Computed values

## film of Cu(110) on MgV₂O₆(101̄), lattice match 4
r2SCAN+rVV10 results
minimum interfacial distance: 1.90 Å
interface dipole: -0.594 eV

## P63/mmc Co(10-10) on Imm2 SrSi6N8(010)
r2SCAN+rVV10 results
remark: this method failed a lab check: work of separation
work per unit area to separate the interface into two free surfaces: 2.43 J m-2

## Im-3m Na(110) on P-31m Ta2N(11-2-1)
r2SCAN+rVV10 results
work per unit area to separate the interface into two free surfaces: 1.12 J m-2
minimum interfacial distance: 2.53 Å
Φ(Na) − Φ(Ta₂N): -1.45 eV

## film of PtAl(111) on Rb₂PbCl₆(111)
r2SCAN+rVV10 results
remark: this method failed a lab check: work of separation
work per unit area to separate the interface into two free surfaces: 1.69 J m-2

## film of MgGeAs₂(100) on V₂Se₉(110)
r2SCAN+rVV10 results
work per unit area to separate the interface into two free surfaces: 0.748 J m-2
minimum interfacial distance: 2.40 Å
interface dipole: -0.269 eV

## film of Ru(101̄1) on monoclinic ZrO₂(110)
r2SCAN+rVV10 results
minimum interfacial distance: 2.03 Å
interface dipole: 1.43 eV

## film of Zr₃O(0001) on AlGaN₂(100) [wurtzite (11-20)]
r2SCAN+rVV10 results
remark: this method failed a lab check: work of separation
work per unit area to separate the interface into two free surfaces: 3.55 J m-2

## AgInO₂(011̄2)/NaF(100) heterojunction
r2SCAN+rVV10 with HSE06 band edges results
barrier height for holes going from AgInO₂ to NaF: 3.94 eV
barrier height for electrons going from NaF to AgInO₂: -3.27 eV

## film of ScAlN₂(110) [wurtzite (10-10)] on AlAsO₄(011̄2)
r2SCAN+rVV10 results
minimum interfacial distance: 1.75 Å
interface dipole: -0.520 eV

## Cu(001) on HfO2(111) (baddeleyite structure)
r2SCAN+rVV10 results
remark: this method failed a lab check: a work of adhesion's change between two substrates
reversible work per unit area to separate the interface into two free surfaces: 1.05 J m-2
adhesion work (no more than twice the surface energy of the metal): 1.05 J m-2
wetting angle: 119 deg

## TiTe₂(0001) contact on rhombohedral GeTe(112̄0)
r2SCAN+rVV10 with HSE06 band edges results
remark: this method failed a lab check: a barrier's change between two metals on one substrate
n-type barrier height: 0.791 eV

## Pbam Pb3O4(100) on R-3m SrCN2(01-12)
r2SCAN+rVV10 results
work per unit area to separate the interface into two free surfaces: 0.629 J m-2
minimum interfacial distance: 2.39 Å
interface dipole: 0.947 eV

## hexagonal ZnS(101̄0) [4H polytype]/tetragonal PbTiO₃(100) heterojunction
r2SCAN+rVV10 with HSE06 band edges results
barrier height for holes going from ZnS to PbTiO₃: 0.517 eV
barrier height for electrons going from PbTiO₃ to ZnS: 1.10 eV

## Ag₃PO₄(100)/SrCuAs(101̄0) heterojunction
r2SCAN+rVV10 with HSE06 band edges results
barrier height for holes going from Ag₃PO₄ to SrCuAs: -1.12 eV
barrier height for electrons going from SrCuAs to Ag₃PO₄: 0.127 eV

## Nb₂O₅(111) (B-type pentoxide type)–Pt(111) interface
r2SCAN+rVV10 with HSE06 band edges results
n-type barrier height: 1.22 eV

## film of Ni₂B(101) on Cr₂AlC(0001)
r2SCAN+rVV10 results
work per unit area to separate the interface into two free surfaces: 5.15 J m-2
minimum interfacial distance: 2.12 Å
Φ(Ni₂B) − Φ(Cr₂AlC): 0.252 eV

## AlF₃(101̄0) (rhombohedral trifluoride type)–Cu(001) interface
r2SCAN+rVV10 with HSE06 band edges results
n-type barrier height: 2.40 eV

## Fm-3m Cu(111) on R-3 Te4O9(0001)
r2SCAN+rVV10 results
remark: this method failed a lab check: work of separation
work per unit area to separate the interface into two free surfaces: 0.899 J m-2

## bilayer SnCPH₃O₃
r2SCAN+rVV10 results
energy per unit area required to separate the layers: 0.196 J m-2
k_s: 12.8 GPa/nm
z_min(upper-layer nuclei) − z_max(lower-layer nuclei): 0.839 Å

## Cmcm HfTe5(010) on P-6m2 LiPd(10-10)
r2SCAN+rVV10 results
minimum interfacial distance: 2.58 Å
Φ(HfTe₅) − Φ(LiPd): 0.168 eV

## film of Mg₂Sn(111) on hexagonal MoTe₂(0001)
r2SCAN+rVV10 results
work per unit area to separate the interface into two free surfaces: 0.423 J m-2
minimum interfacial distance: 2.98 Å
interface dipole: -0.835 eV

## film of Hf(0001) on BaO₂(001)
r2SCAN+rVV10 results
remark: this method failed a lab check: work of separation
work per unit area to separate the interface into two free surfaces: 7.23 J m-2

## film of Be(101̄0) on Si₃Ge(112) [diamond structure (110)], lattice match 3
r2SCAN+rVV10 results
minimum interfacial distance: 2.18 Å
interface dipole: -0.407 eV

## Pb₂OClF(111)/CaCd₂As₂(0001) heterojunction
r2SCAN+rVV10 with HSE06 band edges results
barrier height for holes going from Pb₂OClF to CaCd₂As₂: -2.53 eV
barrier height for electrons going from CaCd₂As₂ to Pb₂OClF: -0.0954 eV